{"formula": "elementary step MoI* + H* → Mo* + HI* on Mo₅Si₃(110) with Si termination", "xc": "harmonic transition-state theory on rev-vdW-DF2", "remark": "this method missed its lab check on barriers; the path's real top is probably higher; only an estimate, as no saddle converged", "log10 of the site-normalized forward rate constant in s⁻¹ at unit coverages, 200 °C": -16.0, "log10 of the site-normalized forward rate constant in s⁻¹ at unit coverages, 300 °C": -10.9, "log10 of the site-normalized forward rate constant in s⁻¹ at unit coverages, 400 °C": -7.2, "log10 of the reverse rate constant in s⁻¹ at 300 °C, per site at unit coverages": 11.3}
{"formula": "the reaction SiIOCH(CH2N(CH3)2)(CH3)* → dmap* + SiI* on Ni/Si-terminated NiSi(010) (axes b < a < c)", "case": "dmap: 1-dimethylamino-2-propoxide", "xc": "harmonic transition-state theory on RPBE//rev-vdW-DF2", "remark": "the saddle has no imaginary mode on a rigid slab", "decadic logarithm of the forward rate coefficient in s⁻¹ at 200 °C": 10.0, "decadic logarithm of the forward rate coefficient in s⁻¹ at 300 °C": 10.3, "decadic logarithm of the forward rate coefficient in s⁻¹ at 400 °C": 10.6, "log10 of the reverse rate constant in s⁻¹ at 300 °C, per site at unit coverages": 5.7}
{"formula": "reaction Al(iPr-amd)(CH3)2* → Al(iPr-amd)(CH3)* + CH3* on Al/Cu-terminated θ-CuAl2(101)", "case": "iPr-amd: N,N'-diisopropylacetamidinate", "xc": "harmonic transition-state theory on r2SCAN+rVV10//rev-vdW-DF2", "remark": "the same calculation in rev-vdW-DF2 missed its lab check on barriers; an earlier saddle may be higher; no saddle was found on the path", "decadic logarithm of the forward rate coefficient in s⁻¹ at 200 °C": 11.3, "decadic logarithm of the forward rate coefficient in s⁻¹ at 300 °C": 11.7, "decadic logarithm of the forward rate coefficient in s⁻¹ at 400 °C": 12.0, "log10 of the reverse rate constant in s⁻¹ at 300 °C, per site at unit coverages": 3.9, "log10 of the reactive sticking coefficient at 300 °C": 0.0}
{"formula": "AlI₃* dissociation to AlI₂* and I* on the Al/Co-terminated CoAl(110) surface at a preadsorbed Al coverage of 14.3 nm⁻²", "case": "0.91 nm² cell", "xc": "harmonic transition-state theory on optB88-vdW//rev-vdW-DF2", "remark": "the same calculation in rev-vdW-DF2 missed its lab check on clean surfaces' barriers; may be too fast, as any rise to the separated fragments isn't counted", "decadic logarithm of the forward rate coefficient in s⁻¹ at 200 °C": 12.0, "decadic logarithm of the forward rate coefficient in s⁻¹ at 300 °C": 12.1, "decadic logarithm of the forward rate coefficient in s⁻¹ at 400 °C": 12.2, "log10 of the reactive sticking coefficient at 300 °C": 0.0}
{"formula": "reaction Ru(C2H5)Cp(CO)2* + O* → Ru(C2H4)Cp(CO)2* + OH* on Ru(0001) precovered with 5.0 O per nm²", "case": "1.59 nm² cell", "xc": "harmonic transition-state theory on optB88-vdW//rev-vdW-DF2", "remark": "the same calculation in rev-vdW-DF2 missed its lab check on clean surfaces' barriers; may be too fast, as any rise to the separated fragments isn't counted", "log10 of the site-normalized forward rate constant in s⁻¹ at unit coverages, 200 °C": -5.3, "log10 of the site-normalized forward rate constant in s⁻¹ at unit coverages, 300 °C": -2.3, "log10 of the site-normalized forward rate constant in s⁻¹ at unit coverages, 400 °C": -0.2}
{"formula": "the reaction Rh(acac)(cod)* + O* → Rh(CH3C(O)CHC(CH2)O)(cod)* + OH* on Rh(211)", "case": "acac: acetylacetonate, cod: 1,5-cyclooctadiene", "xc": "harmonic transition-state theory on RPBE//rev-vdW-DF2", "remark": "the barrier may be too low, as DFT didn't follow the whole path; the barrier may be far too high, as the path may not begin at the reactant's lowest pose", "log10 of the site-normalized forward rate constant in s⁻¹ at unit coverages, 200 °C": 0.2, "log10 of the site-normalized forward rate constant in s⁻¹ at unit coverages, 300 °C": 2.4, "log10 of the site-normalized forward rate constant in s⁻¹ at unit coverages, 400 °C": 3.9, "log10 of the reverse rate constant in s⁻¹ at 300 °C, per site at unit coverages": -1.2}
{"formula": "elementary step cyclo[C(CCH₂)CHCHCHCH]* → cyclo[C(CCH₂)CCHCHCH]* + H* on the Co/Si-terminated CoSi₂(110) surface", "xc": "harmonic transition-state theory on rev-vdW-DF2", "remark": "this method missed its lab check on barriers", "decadic logarithm of the forward rate coefficient in s⁻¹ at 200 °C": 7.6, "decadic logarithm of the forward rate coefficient in s⁻¹ at 300 °C": 8.8, "decadic logarithm of the forward rate coefficient in s⁻¹ at 400 °C": 9.6, "log10 of the reverse rate constant in s⁻¹ at 300 °C, per site at unit coverages": 6.7, "log10 of the reactive sticking coefficient at 300 °C": 0.0}
{"formula": "Mo–Cl bond scission in surface-bound Mo((CH₃)₃CN)2Cl₂, yielding Mo((CH₃)₃CN)2Cl* and Cl*, on a (110) molybdenum surface with 14.3 coadsorbed Al atoms per nm²", "case": "1.75 nm² cell", "xc": "harmonic transition-state theory on rev-vdW-DF2", "remark": "this method missed its lab check on clean surfaces' barriers; an adsorbed state may be short-lived; it may split as it lands; may be too fast, as any rise to the separated fragments isn't counted", "decadic logarithm of the forward rate coefficient in s⁻¹ at 200 °C": 12.4, "decadic logarithm of the forward rate coefficient in s⁻¹ at 300 °C": 12.5, "decadic logarithm of the forward rate coefficient in s⁻¹ at 400 °C": 12.6}
{"formula": "the reaction PFO* → PO* + F* on Co(0001)", "xc": "harmonic transition-state theory on rev-vdW-DF2", "remark": "this method missed its lab check on barriers", "decadic logarithm of the forward rate coefficient in s⁻¹ at 200 °C": 5.6, "decadic logarithm of the forward rate coefficient in s⁻¹ at 300 °C": 7.0, "decadic logarithm of the forward rate coefficient in s⁻¹ at 400 °C": 8.0, "log10 of the reverse rate constant in s⁻¹ at 300 °C, per site at unit coverages": 6.0}
{"formula": "surface reaction CHCHCHCHCHCCHCH* → CHCHCCHCH* + CHCHCH* on η2 CuAl(001) (Al/Cu termination, b < c < a setting)", "xc": "harmonic transition-state theory on r2SCAN+rVV10//rev-vdW-DF2", "remark": "the same calculation in rev-vdW-DF2 missed its lab check on barriers; the surface itself rearranges", "decadic logarithm of the forward rate coefficient in s⁻¹ at 200 °C": 1.9, "decadic logarithm of the forward rate coefficient in s⁻¹ at 300 °C": 3.8, "decadic logarithm of the forward rate coefficient in s⁻¹ at 400 °C": 5.2, "log10 of the reverse rate constant in s⁻¹ at 300 °C, per site at unit coverages": -0.6}
{"formula": "the reaction Ni(acac)2* → Ni(acac)* + acac* on Al/Ni-terminated NiAl(110) precovered with 1.2 acac per nm²", "case": "1.64 nm² cell, acac: acetylacetonate", "xc": "harmonic transition-state theory on rev-vdW-DF2", "remark": "this method missed its lab check on clean surfaces' barriers; the barrier may be far too high, as the path may not begin at the reactant's lowest pose; the path may rise further; only an estimate, as no saddle converged; may be too fast, as any rise to the separated fragments isn't counted", "decadic logarithm of the forward rate coefficient in s⁻¹ at 200 °C": 4.6, "decadic logarithm of the forward rate coefficient in s⁻¹ at 300 °C": 6.3, "decadic logarithm of the forward rate coefficient in s⁻¹ at 400 °C": 7.5, "log10 of the reactive sticking coefficient at 300 °C, neglecting site blocking by the layer": 0.0}
{"formula": "dissociation of adsorbed SiHF₂ into adsorbed SiHF and F on the Si/Ti-terminated Ti₅Si₃(0001) surface", "xc": "harmonic transition-state theory on RPBE//rev-vdW-DF2", "remark": "the program warned about an electronic state; the barrier may be too low, as DFT didn't follow the whole path", "decadic logarithm of the forward rate coefficient in s⁻¹ at 200 °C": 8.8, "decadic logarithm of the forward rate coefficient in s⁻¹ at 300 °C": 9.5, "decadic logarithm of the forward rate coefficient in s⁻¹ at 400 °C": 10.1, "log10 of the reverse rate constant in s⁻¹ at 300 °C, per site at unit coverages": 5.2}
{"formula": "formation of OOH* and H* from H₂O₂* on the Ir(111) slab with EtCp preadsorbed at a surface density of 1.9 nm⁻²", "case": "1.61 nm² cell", "xc": "harmonic transition-state theory on optB88-vdW//rev-vdW-DF2", "remark": "the same calculation in rev-vdW-DF2 missed its lab check on clean surfaces' barriers", "decadic logarithm of the forward rate coefficient in s⁻¹ at 200 °C": 9.9, "decadic logarithm of the forward rate coefficient in s⁻¹ at 300 °C": 10.3, "decadic logarithm of the forward rate coefficient in s⁻¹ at 400 °C": 10.7}
{"formula": "reaction Al(iPr-amd)Cl* → AlCl* + iPr-amd* on Al-terminated Ni2Al3(10-11)", "case": "iPr-amd: N,N'-diisopropylacetamidinate", "xc": "harmonic transition-state theory on r2SCAN+rVV10//rev-vdW-DF2", "remark": "the same calculation in rev-vdW-DF2 missed its lab check on barriers", "decadic logarithm of the forward rate coefficient in s⁻¹ at 200 °C": -0.5, "decadic logarithm of the forward rate coefficient in s⁻¹ at 300 °C": 2.0, "decadic logarithm of the forward rate coefficient in s⁻¹ at 400 °C": 3.8, "log10 of the reverse rate constant in s⁻¹ at 300 °C, per site at unit coverages": 0.1}
{"formula": "elementary step CoH(PF₃)₄* → Co(PF₃)₄* + H* on CoSi(100) (Co/Si termination, Si precoverage 12.8 nm⁻²)", "case": "1.56 nm² cell", "xc": "harmonic transition-state theory on rev-vdW-DF2", "remark": "this method missed its lab check on clean surfaces' barriers; no saddle was found on the path", "decadic logarithm of the forward rate coefficient in s⁻¹ at 200 °C": 8.9, "decadic logarithm of the forward rate coefficient in s⁻¹ at 300 °C": 9.8, "decadic logarithm of the forward rate coefficient in s⁻¹ at 400 °C": 10.4, "log10 of the reverse rate constant in s⁻¹ at 300 °C, per site at unit coverages": 2.5, "log10 of the reactive sticking coefficient at 300 °C": -2.0}
{"formula": "SiH₂I₂* → SiH₂I* + I* on Si-terminated Mo₃Si(110) with 5.9 I nm⁻² preadsorbed", "case": "1.35 nm² cell", "xc": "harmonic transition-state theory on RPBE//rev-vdW-DF2", "remark": "only an estimate, as no saddle converged; the reactant is unbound in this method, so this means little", "decadic logarithm of the forward rate coefficient in s⁻¹ at 200 °C": -16.1, "decadic logarithm of the forward rate coefficient in s⁻¹ at 300 °C": -11.2, "decadic logarithm of the forward rate coefficient in s⁻¹ at 400 °C": -7.7}
{"formula": "reaction HfCp2Cl2* + H* → HfCpCl2* + CpH* on Si-terminated HfSi(210) (axes b < c < a)", "xc": "harmonic transition-state theory on r2SCAN+rVV10//rev-vdW-DF2", "remark": "the same calculation in rev-vdW-DF2 missed its lab check on barriers; the path may rise further; a lower path, on which other bonds change too, may exist; only an estimate, as no saddle converged", "log10 of the site-normalized forward rate constant in s⁻¹ at unit coverages, 200 °C": -3.4, "log10 of the site-normalized forward rate constant in s⁻¹ at unit coverages, 300 °C": -0.6, "log10 of the site-normalized forward rate constant in s⁻¹ at unit coverages, 400 °C": 1.4, "log10 of the reverse rate constant in s⁻¹ at 300 °C, per site at unit coverages": -0.9}
{"formula": "the reaction CH3CH2CHC* → CH3CHCHC* + H* on Si-terminated hexagonal MoSi2(10-11)", "xc": "harmonic transition-state theory on r2SCAN+rVV10//rev-vdW-DF2", "remark": "the same calculation in rev-vdW-DF2 missed its lab check on barriers", "decadic logarithm of the forward rate coefficient in s⁻¹ at 200 °C": 0.4, "decadic logarithm of the forward rate coefficient in s⁻¹ at 300 °C": 2.6, "decadic logarithm of the forward rate coefficient in s⁻¹ at 400 °C": 4.2, "log10 of the reverse rate constant in s⁻¹ at 300 °C, per site at unit coverages": 1.8}
{"formula": "reaction AlH(hfac)* → Al(hfac)* + H* on Cu(111)", "case": "hfac: hexafluoroacetylacetonate", "xc": "harmonic transition-state theory on rev-vdW-DF2", "remark": "this method missed its lab check on barriers", "decadic logarithm of the forward rate coefficient in s⁻¹ at 200 °C": 12.0, "decadic logarithm of the forward rate coefficient in s⁻¹ at 300 °C": 12.3, "decadic logarithm of the forward rate coefficient in s⁻¹ at 400 °C": 12.5, "log10 of the reverse rate constant in s⁻¹ at 300 °C, per site at unit coverages": 11.3}